CeRuB2 in Pnma; DFT (r2SCAN); electric field gradient Vzz at Ru: 8.39 ×10²¹ V/m²; quadrupole asymmetry parameter for ruthenium: 0.42; size of the Ru NMR quadrupolar coupling CQ: 93.3 MHz; highest zero-field quadrupole resonance frequency of the Ru nuclei: 27.1 MHz; electric field gradient Vzz at B: 0.36 ×10²¹ V/m²; quadrupole asymmetry parameter for boron: 0.86
Pd1 Si1 Sm1 in Pnma; DFT (r2SCAN); shear elastic modulus: 51.9 GPa; elastic modulus (E): 134 GPa; Poisson's ratio (μ): 0.29; density: 8.04 g/cm3; hydrostatic bulk modulus: 107 GPa; elastic anisotropy index Aᵁ: 0.27
Ag1 F4 Pd1 in P2_1/c; DFT (r2SCAN); atomic volume: 13.5 A^3/atom
Sc1 Zr1 in Cmcm; DFT (r2SCAN); intensity reflection coefficient at 450 nm: 58 %; intensity reflection coefficient at 550 nm: 61 %; intensity reflection coefficient at 633 nm: 57 %; intensity reflection coefficient at 650 nm: 57 %
BaInF5 in P21/c; DFT (r2SCAN); elastic stiffness C11: 107 GPa; elastic stiffness C12: 25.3 GPa; elastic stiffness C13: 24.7 GPa; elastic stiffness C22: 84.1 GPa; elastic stiffness C23: 21.0 GPa; elastic stiffness C33: 93.9 GPa
Ta3Rh7 in C2/m; DFT (r2SCAN); unscreened free-electron (Drude) plasma energy: 3.80 eV; minimum Drude plasma frequency over polarization directions: 2.96 eV; lowest plasmon energy ħω_pl: 10.20 eV; opaque-surface solar absorptance α_sol: 40 %; light transmittance τv of a 10 nm layer: 12 %; spectral width of the indefinite-permittivity range: 0.00 eV
Ag1 Ho1 Pb1 in P6_3mc; DFT (r2SCAN); NN Ag–Pb separation: 2.85 Å; NN Ho–Ag separation: 3.05 Å
As1 Bi1 Y2 in P6_3/mmc; r2SCAN+rVV10; electric field gradient Vzz at As: -0.40 ×10²¹ V/m²; quadrupole asymmetry parameter for arsenic: 0.00; size of the As NMR quadrupolar coupling CQ: 2.97 MHz; highest zero-field quadrupole resonance frequency of the As nuclei: 1.49 MHz